Formula	Space group	System	Method	Remark	Formation enthalpy [eV]
monazite-type CaSO4	P21/c, No. 14	neutral vacant O site (site 3 of 4), 24-atom cell, from the pure elements	DFT-r2SCAN	-	2.97
Bi2InSe4I	C2/m	neutral Kr interstitial, 24-atom cell, from the pure elements	DFT-r2SCAN	-	2.03
Zn14AgHf	Amm2, No. 38	neutral vacant Zn site (next to 14 Zn), 32-atom cell, from the pure elements	optB88-vdW	doubtful: it includes the strain energy of another functional's geometry	-0.14
SnAl5Sr5	P-6m2, No. 187	neutral B at an interstitial site, 44-atom cell, from the pure elements	DFT-r2SCAN	-	1.76
Al3Ni7	C2/m, No. 12	neutral vacant Al site (next to 2 Al and 10 Ni), 30-atom cell, Ni-rich	DFT (LDA)	doubtful: it includes the strain energy of another functional's geometry	1.91
Pd8YSr3	Cm, No. 8	neutral vacant Pd site (site 1 of 4), 36-atom cell, from the pure elements	DFT-PBEsol	-	1.94
Zn2HgS3	R3, No. 146	neutral vacant Hg site (site 2 of 2), 24-atom cell, from the pure elements	DFT (LDA)	doubtful: it includes the strain energy of another functional's geometry	3.13
In2AlAs2Sb	P1	neutral In vacancy (site 2 of 4), 24-atom cell, from the pure elements	DFT-PBEsol	doubtful	2.22
RuLi4H6	R-3c, No. 167	neutral vacant Li site (6-fold site), 44-atom cell, from the pure elements	MACE-MPA-0 (machine-learned potential)	-	1.66
Mg5In	Cmmm	neutral In-on-Mg antisite (site 3 of 3), 36-atom cell, In-rich	SCAN	doubtful: it includes the strain energy of another functional's geometry	-0.61
TiGeO4	Cm, No. 8	neutral H at an interstitial site, 36-atom cell, from the pure elements	DFT-HSE06	doubtful: it includes the strain energy of another functional's geometry	0.35
HfZrGe2As2	P4mm	neutral Zr-on-Hf antisite, 24-atom cell, from the pure elements	DFT (LDA)	doubtful: it includes the strain energy of another functional's geometry	-0.31
In6AlSb7	P1	neutral In vacancy (site 4 of 6), 28-atom cell, from the pure elements	DFT-PBEsol	doubtful	2.21
In3Pd7	C2/m, No. 12	neutral Pd on the In site (next to 12 Pd), 30-atom cell, Pd-rich	DFT-PBEsol	doubtful: it relaxed to a cell whose proportions differ from the given one's by over 8%	0.10
In3Pt2RhMg3	P31m, No. 157	neutral Mg on the In site, 54-atom cell, from the pure elements	SCAN+rVV10	doubtful: it includes the strain energy of another functional's geometry	-0.07
TiZn2O4	Imma, No. 74	neutral vacant Zn site (4-fold site), 28-atom cell, from the pure elements	vdW-DF-C09	doubtful: it includes the strain energy of another functional's geometry	5.86
ZrAg2Rb2Se2Te2	C2, No. 5	neutral vacant Rb site, 36-atom cell, from the pure elements	DFT-r2SCAN	-	3.11
MgCa2PAs	Cmc21, No. 36	neutral vacant As site, 30-atom cell, from the pure elements	DFT-HSE06	doubtful: it includes the strain energy of another functional's geometry	4.33
Mo10Si5P	C2, No. 5	neutral Si on the Mo site (6-fold site), 32-atom cell, from the pure elements	DFT-PBEsol	-	0.51
Au6Zn8Sn	R-3	neutral Sn interstitial, 30-atom cell, from the pure elements	DFT-HSE06	doubtful: it includes the strain energy of another functional's geometry	0.54
Ti3Nb2C5	C2/m, No. 12	neutral Nb on the Ti site (site 1 of 2), 30-atom cell, from the pure elements	r²SCAN+SOC	doubtful: it includes the strain energy of another functional's geometry	0.75
HgCu2SiSe4	I-42m, No. 121	neutral Hg self-interstitial, 32-atom cell, from the pure elements	DFT-r2SCAN	-	2.82
SrSb2Se4	Fdd2	neutral Sr vacancy, 28-atom cell, from the pure elements	DFT-HSE06	doubtful: it includes the strain energy of another functional's geometry	5.34
Y5C	R-3m, No. 166	neutral C self-interstitial, 24-atom cell, Y-rich	DFT-PBEsol	-	0.32
Sc3SeS2	Immm, No. 71	neutral vacant Sc site (site 2 of 2), 30-atom cell, from the pure elements	DFT-PBEsol	-	1.12
RhIrNb2	P4/mmm, No. 123	neutral Rh on the Ir site, 32-atom cell, from the pure elements	PET-OMAD-S (machine-learned potential)	-	0.21
BiCuBa	P63/mmc, No. 194	neutral vacant Ba site, 24-atom cell, from the pure elements	r²SCAN+SOC	-	3.49
OsLaRa2O6	Fm-3m, No. 225	neutral vacant O site, 30-atom cell, from the pure elements	DFT-HSE06	not the ground state; doubtful: it includes the strain energy of another functional's geometry	5.16
CuS2	Pa-3, No. 205	neutral Cu on the S site, 24-atom cell, S-rich	MACE-MPA-0 (machine-learned potential)	-	1.19
Sn4SiGe3	Pm, No. 6	neutral vacant Ge site (next to 1 Si and 3 Sn), 32-atom cell, from the pure elements	DFT (LDA)	doubtful: it includes the strain energy of another functional's geometry	1.58
Ba3SnO	Imma	neutral Ba vacancy (12-fold site), 30-atom cell, from the pure elements	DFT-PBEsol	-	1.78
Pb8SSe7	Pmmm	neutral S-on-Se antisite (site 2 of 4), 32-atom cell, from the pure elements	AM05	doubtful: it includes the strain energy of another functional's geometry	0.19